Formula & Symmetry & Functional & Transverse speed of sound in a polycrystal [km/s] & Elastic Debye temperature [K] \\
\hline
Ca3Bi3As2PSe2S & P1 & MACE-MPA-0 (machine-learned potential) & 2.244 & 247.6 \\
Rb3Lu2ScPo6 & C2/m & DFT-r2SCAN & 1.574 & 154.2 \\
Cs2Pt2NiSe4 & Fmmm & DFT-PBEsol & 1.113 & 122.2 \\
Fe7Si & I4/mmm & DFT-PBEsol & 3.622 & 545.1 \\